Simulation summary

Formula & System & Functional & Remark & Result \\
\hline
an isolated pair of neutral C and Co atoms & lowest electronic state found, relative to the separate atoms & scalar-relativistic PBE0 & not checked against measurements & interaction potential at an internuclear distance of 0.35 Å 918.2 eV; interaction potential at an internuclear distance of 0.4 Å 656.5 eV; interaction potential at an internuclear distance of 0.45 Å 475.4 eV; interaction potential at an internuclear distance of 0.5 Å 344.3 eV; interaction potential at an internuclear distance of 0.6 Å 178.0 eV; interaction potential at an internuclear distance of 0.7 Å 91.50 eV \\
an isolated pair of neutral Cu and Cs atoms & lowest electronic state found, relative to the separate atoms & scalar-relativistic MP2 & not checked against measurements & interaction potential at an internuclear distance of 2.4 Å -0.904 eV \\
pair of neutral N and Rh atoms in vacuum & lowest electronic state found, relative to the separated-atom limit & scalar-relativistic PBE0 & not checked against measurements & interaction potential at an internuclear distance of 0.15 Å 10325.5 eV; interaction potential at an internuclear distance of 0.2 Å 6065.0 eV; interaction potential at an internuclear distance of 0.25 Å 3802.7 eV; interaction potential at an internuclear distance of 0.3 Å 2481.4 eV; interaction potential at an internuclear distance of 0.35 Å 1684.7 eV; interaction potential at an internuclear distance of 0.4 Å 1187.7 eV \\
pair of neutral Nb and Tl atoms in vacuum & lowest electronic state found, relative to the separated-atom limit & scalar-relativistic PBE0 & not checked against measurements & interaction potential at an internuclear distance of 0.8 Å 732.7 eV; interaction potential at an internuclear distance of 0.9 Å 446.9 eV; interaction potential at an internuclear distance of 1 Å 280.7 eV \\
an isolated pair of neutral Y and Zr atoms & lowest electronic state found, relative to the separate atoms & scalar-relativistic Hartree-Fock & not checked against measurements & interaction potential at an internuclear distance of 2.2 Å 1.530 eV; interaction potential at an internuclear distance of 2.4 Å 0.429 eV \\
pair of neutral Mn and As atoms in vacuum & lowest electronic state found, relative to the separated-atom limit & scalar-relativistic CCSD(T) & not checked against measurements & interaction potential at an internuclear distance of 2 Å 0.162 eV; interaction potential at an internuclear distance of 2.2 Å -0.492 eV \\
pair of neutral He and Bi atoms in vacuum & lowest electronic state found, relative to the separated-atom limit & scalar-relativistic MP2 & not checked against measurements; lacks spin-orbit coupling, which matters here & interaction potential at an internuclear distance of 3.25 Å 0.038 eV \\
an isolated pair of neutral Cl and Cd atoms & lowest electronic state found, relative to the separate atoms & scalar-relativistic r2SCAN & not checked against measurements; the basis may hold a barely bound electron too tightly & interaction potential at an internuclear distance of 0.45 Å 1998.3 eV \\
pair of neutral Ga and As atoms in vacuum & lowest electronic state found, relative to the separated-atom limit & scalar-relativistic CCSD(T) & not checked against measurements & interaction potential at an internuclear distance of 1.3 Å 25.11 eV; interaction potential at an internuclear distance of 1.4 Å 15.56 eV; interaction potential at an internuclear distance of 1.5 Å 9.286 eV; interaction potential at an internuclear distance of 1.6 Å 5.168 eV; interaction potential at an internuclear distance of 1.8 Å 0.824 eV; interaction potential at an internuclear distance of 2 Å -0.830 eV \\
pair of neutral Li and Tl atoms in vacuum & lowest electronic state found, relative to the separated-atom limit & scalar-relativistic Hartree-Fock & not checked against measurements & interaction potential at an internuclear distance of 0.4 Å 782.1 eV; interaction potential at an internuclear distance of 0.45 Å 565.4 eV; interaction potential at an internuclear distance of 0.5 Å 418.8 eV; interaction potential at an internuclear distance of 0.6 Å 245.0 eV \\
pair of neutral Cl and Nb atoms in vacuum & lowest electronic state found, relative to the separated-atom limit & scalar-relativistic ωB97M-V & not checked against measurements & interaction potential at an internuclear distance of 2 Å -3.573 eV \\
pair of neutral Ge and Sr atoms in vacuum & lowest electronic state found, relative to the separated-atom limit & scalar-relativistic CCSD(T) & not checked against measurements & interaction potential at an internuclear distance of 1.5 Å 21.29 eV; interaction potential at an internuclear distance of 1.6 Å 14.67 eV; interaction potential at an internuclear distance of 1.8 Å 7.079 eV; interaction potential at an internuclear distance of 2 Å 3.470 eV; interaction potential at an internuclear distance of 2.2 Å 1.607 eV; interaction potential at an internuclear distance of 2.4 Å 0.049 eV \\
pair of neutral Br and Xe atoms in vacuum & lowest electronic state found, relative to the separated-atom limit & scalar-relativistic PBE0 & not checked against measurements & interaction potential at an internuclear distance of 0.3 Å 11002.5 eV; interaction potential at an internuclear distance of 0.35 Å 7511.9 eV; interaction potential at an internuclear distance of 0.4 Å 5203.7 eV; interaction potential at an internuclear distance of 0.45 Å 3683.4 eV; interaction potential at an internuclear distance of 0.5 Å 2701.6 eV; interaction potential at an internuclear distance of 0.6 Å 1563.1 eV \\
pair of neutral Se and Pd atoms in vacuum & lowest electronic state found, relative to the separated-atom limit & scalar-relativistic ωB97M-V & not checked against measurements; the basis may hold a barely bound electron too tightly & interaction potential at an internuclear distance of 0.35 Å 6431.4 eV \\
an isolated pair of neutral Mn and Se atoms & lowest electronic state found, relative to the separate atoms & scalar-relativistic LDA & not checked against measurements & interaction potential at an internuclear distance of 0.6 Å 762.8 eV; interaction potential at an internuclear distance of 0.7 Å 456.4 eV; interaction potential at an internuclear distance of 0.8 Å 277.3 eV; interaction potential at an internuclear distance of 0.9 Å 168.4 eV; interaction potential at an internuclear distance of 1 Å 102.5 eV; interaction potential at an internuclear distance of 1.1 Å 63.19 eV \\
isolated neutral Hg–Hg diatomic system & lowest electronic state found, relative to the separated-atom limit & scalar-relativistic PBE0 & not checked against measurements & interaction potential at an internuclear distance of 1.6 Å 33.55 eV; interaction potential at an internuclear distance of 1.8 Å 14.64 eV; interaction potential at an internuclear distance of 2 Å 6.364 eV; interaction potential at an internuclear distance of 2.2 Å 2.746 eV; interaction potential at an internuclear distance of 2.4 Å 1.169 eV; interaction potential at an internuclear distance of 2.6 Å 0.480 eV \\
pair of neutral Ni and Xe atoms in vacuum & lowest electronic state found, relative to the separated-atom limit & scalar-relativistic MP2 & not checked against measurements & interaction potential at an internuclear distance of 0.3 Å 9224.2 eV; interaction potential at an internuclear distance of 0.9 Å 258.4 eV; interaction potential at an internuclear distance of 1 Å 156.5 eV; interaction potential at an internuclear distance of 1.1 Å 96.39 eV; interaction potential at an internuclear distance of 1.2 Å 60.08 eV; interaction potential at an internuclear distance of 1.3 Å 37.48 eV \\
pair of neutral B and In atoms in vacuum & lowest electronic state found, relative to the separated-atom limit & scalar-relativistic r2SCAN & not checked against measurements & interaction potential at an internuclear distance of 0.125 Å 11138.5 eV; interaction potential at an internuclear distance of 0.15 Å 8113.6 eV; interaction potential at an internuclear distance of 0.2 Å 4794.3 eV; interaction potential at an internuclear distance of 0.25 Å 3024.9 eV; interaction potential at an internuclear distance of 0.3 Å 1987.6 eV; interaction potential at an internuclear distance of 0.35 Å 1361.2 eV \\
an isolated pair of neutral Te and I atoms & lowest electronic state found, relative to the separate atoms & scalar-relativistic LDA & not checked against measurements & interaction potential at an internuclear distance of 1.4 Å 65.30 eV; interaction potential at an internuclear distance of 1.5 Å 44.37 eV; interaction potential at an internuclear distance of 1.6 Å 29.59 eV; interaction potential at an internuclear distance of 1.8 Å 11.72 eV; interaction potential at an internuclear distance of 2 Å 2.985 eV; interaction potential at an internuclear distance of 2.2 Å -1.033 eV \\
pair of neutral Al and Te atoms in vacuum & lowest electronic state found, relative to the separated-atom limit & scalar-relativistic r2SCAN & not checked against measurements & interaction potential at an internuclear distance of 1.8 Å 1.643 eV; interaction potential at an internuclear distance of 2 Å -1.783 eV; interaction potential at an internuclear distance of 2.2 Å -3.089 eV \\
pair of neutral Sn and Sb atoms in vacuum & lowest electronic state found, relative to the separated-atom limit & scalar-relativistic PBE0 & not checked against measurements & interaction potential at an internuclear distance of 2.4 Å -1.983 eV \\
pair of neutral Mn and Br atoms in vacuum & lowest electronic state found, relative to the separated-atom limit & scalar-relativistic r2SCAN & not checked against measurements & interaction potential at an internuclear distance of 2 Å -2.519 eV \\
pair of neutral Pd and Cd atoms in vacuum & lowest electronic state found, relative to the separated-atom limit & scalar-relativistic LDA & not checked against measurements & interaction potential at an internuclear distance of 1.4 Å 41.80 eV; interaction potential at an internuclear distance of 1.5 Å 26.28 eV; interaction potential at an internuclear distance of 1.6 Å 16.04 eV; interaction potential at an internuclear distance of 1.8 Å 5.017 eV; interaction potential at an internuclear distance of 2 Å 0.510 eV; interaction potential at an internuclear distance of 2.2 Å -1.141 eV \\
pair of neutral W and Re atoms in vacuum & lowest electronic state found, relative to the separated-atom limit & scalar-relativistic r2SCAN & not checked against measurements & interaction potential at an internuclear distance of 1 Å 269.1 eV \\
an isolated pair of neutral O and Te atoms & lowest electronic state found, relative to the separate atoms & scalar-relativistic PBE0 & not checked against measurements & interaction potential at an internuclear distance of 1.1 Å 39.37 eV; interaction potential at an internuclear distance of 1.2 Å 21.01 eV; interaction potential at an internuclear distance of 1.3 Å 9.748 eV; interaction potential at an internuclear distance of 1.4 Å 3.039 eV; interaction potential at an internuclear distance of 1.5 Å -0.800 eV; interaction potential at an internuclear distance of 1.6 Å -2.849 eV \\
pair of neutral Sr and Ru atoms in vacuum & lowest electronic state found, relative to the separated-atom limit & scalar-relativistic MP2 & not checked against measurements; less sure, as one determinant describes the pair poorly & interaction potential at an internuclear distance of 2.2 Å -1.036 eV \\
pair of neutral Fe and Se atoms in vacuum & lowest electronic state found, relative to the separated-atom limit & scalar-relativistic PBE0 & not checked against measurements & interaction potential at an internuclear distance of 1.2 Å 39.04 eV; interaction potential at an internuclear distance of 1.3 Å 23.82 eV; interaction potential at an internuclear distance of 1.4 Å 13.99 eV; interaction potential at an internuclear distance of 1.5 Å 7.284 eV; interaction potential at an internuclear distance of 1.6 Å 3.030 eV; interaction potential at an internuclear distance of 1.8 Å -1.289 eV \\
pair of neutral B and Pd atoms in vacuum & lowest electronic state found, relative to the separated-atom limit & scalar-relativistic r2SCAN & not checked against measurements & interaction potential at an internuclear distance of 0.9 Å 50.96 eV; interaction potential at an internuclear distance of 1 Å 27.62 eV; interaction potential at an internuclear distance of 1.1 Å 14.12 eV; interaction potential at an internuclear distance of 1.2 Å 6.148 eV; interaction potential at an internuclear distance of 1.3 Å 1.380 eV; interaction potential at an internuclear distance of 1.4 Å -1.459 eV \\
pair of neutral He and Nb atoms in vacuum & lowest electronic state found, relative to the separated-atom limit & scalar-relativistic ωB97M-V & not checked against measurements & interaction potential at an internuclear distance of 2.2 Å 0.104 eV \\
an isolated pair of neutral Ni and Ag atoms & lowest electronic state found, relative to the separate atoms & scalar-relativistic Hartree-Fock & not checked against measurements & interaction potential at an internuclear distance of 0.3 Å 8326.6 eV; interaction potential at an internuclear distance of 0.35 Å 5598.6 eV; interaction potential at an internuclear distance of 0.4 Å 3886.1 eV; interaction potential at an internuclear distance of 0.45 Å 2796.4 eV; interaction potential at an internuclear distance of 0.5 Å 2041.7 eV; interaction potential at an internuclear distance of 0.6 Å 1065.0 eV \\
an isolated pair of neutral Sr and Ir atoms & lowest electronic state found, relative to the separate atoms & scalar-relativistic ωB97M-V & not checked against measurements & interaction potential at an internuclear distance of 0.8 Å 623.2 eV; interaction potential at an internuclear distance of 0.9 Å 378.0 eV; interaction potential at an internuclear distance of 1 Å 230.9 eV \\
pair of neutral Ag and Hf atoms in vacuum & lowest electronic state found, relative to the separated-atom limit & scalar-relativistic r2SCAN & not checked against measurements & interaction potential at an internuclear distance of 0.4 Å 7617.0 eV; interaction potential at an internuclear distance of 0.45 Å 5269.0 eV; interaction potential at an internuclear distance of 0.5 Å 3705.8 eV; interaction potential at an internuclear distance of 0.6 Å 1981.3 eV; interaction potential at an internuclear distance of 0.7 Å 1128.2 eV; interaction potential at an internuclear distance of 0.8 Å 656.3 eV \\